Computed values

When BaLaGaO4 [P2_12_12_1] is calculated with TASK, the calculated Eg^dir − Eg (TASK) is 0.00 eV.
We ran TASK on Cd3PI3 [Cmc2_1] and found that its calculated Eg^dir − Eg (TASK) is 0.00 eV.
We ran TASK on Sr2Ti3O8 [C2/m] and found that its calculated Eg^dir − Eg (TASK) is 0.11 eV.
When Na3VO4 [Pmn2_1] is calculated with TASK, the calculated Eg^dir − Eg (TASK) is 0.05 eV.
We ran TASK on Tm2MgSe4 spinel (remark: 4f levels left out) and found that its calculated Eg^dir − Eg (TASK) is 0.00 eV.
When Ag2Cu2TiS4 [I-42m] is calculated with TASK, the calculated Eg^dir − Eg (TASK) is 0.15 eV.
We ran TASK on NbI2Br2 [Immm] and found that its calculated Eg^dir − Eg (TASK) is 0.02 eV.
We ran TASK on AuAlSeS [I2_12_12_1] and found that its calculated Eg^dir − Eg (TASK) is 0.31 eV.